DFT results

Formula	Symmetry	Case	Functional	Remark	Substitution energy [eV]
trigonal Ti2Pt2SSe7	P3m1, #156	Te on the Se site (TeSe) (site 6 of 7), 1 in 21	DFT-LDA	doubtful: it includes the strain energy of another functional's geometry	0.60